First-principles data

| Compound | System | Method | Remark | Result |
|---|---|---|---|---|
| amorphous Ga-Zn mixed oxide with a molar Ga-to-Zn ratio of 1:2 | Zn atom (bonded to 4 O; 3.08 Å from the defect) at an O vacancy (charge +2; the missing O was bonded to 1 Ga and 3 Zn; nearest metals Ga at 2.1 Å, Zn at 2.2 Å, Zn at 2.4 Å, Zn at 3.1 Å and Zn at 3.1 Å) | HSE06 on r2SCAN geometries | such values missed their lab check; a learned potential made the glass | quadrupole coupling C_Q of ⁶⁷Zn -25.4 MHz |
| AlH3(N(CH3)3) adsorbed on Al-terminated RuAl(100) precovered with 22.3 Ru per nm² | 1.07 nm² cell | r2SCAN+rVV10//rev-vdW-DF2 | the same calculation in rev-vdW-DF2 missed its lab check on clean surfaces; a bond is so stretched that an adsorbate may be little more than its pieces; the program warned about an electronic state; a pose with a barely broken bond is lower; an adsorbed state may be short-lived; it may split as it lands; the layer is metastable | adsorption energy (negative if bound) -6.05 eV; change in adsorption energy from the clean surface (positive if weaker) -3.72 eV |
| (110) face of bare tungsten | ordered monolayer of the phosphonic acid C12H27O3P (R-PO(OH)2 → RPO3* + H2, R = dodecyl), 3.54 molecules per square nanometre, with 1 in the computational cell | optB88-vdW on rev-vdW-DF2 geometries | not checked against measurements; noisy by about 0.05 eV | work function of the uncoated surface 5.06 eV |
| Cl-covered InP(110) at a coverage of 10.9 Cl atoms/nm², starting from the clean surface | removal of one surface atom as InCl2(g), periodic surface cell, 1.47 nm² in area | r2SCAN+rVV10 | not checked against measurements; a rebuilt layer, which a real surface needn't reach; an upper bound | removal energy (at the easiest site found, with any ligands taken from the surface) 3.03 eV |